Simulation summary

When a Ga atom (bonded to 4 O; to 5 O without the defect; 1.09 Å from the defect) at an O vacancy (charge 0; the missing O was bonded to 2 Ga and 1 Zn; nearest metals Ga at 1.1 Å, Zn at 2.1 Å, Ga at 2.8 Å, Ga at 3.0 Å and Ga at 3.2 Å) in glassy InGaZnO4 is calculated with HSE06 on r2SCAN geometries (remark: such values missed their lab check; a learned potential made the glass; the sign means little, as η is near 1), the quadrupole coupling C_Q of ⁷¹Ga is -22.4 MHz.
When a Ga atom (bonded to 4 O at 1.85 to 1.88 Å) in glassy Ga2O3 (quenched structure 2, no defects) is calculated with r2SCAN with semicore states (remark: such values missed their lab check; a learned potential made the glass), the quadrupole coupling C_Q of ⁷¹Ga is -12.1 MHz.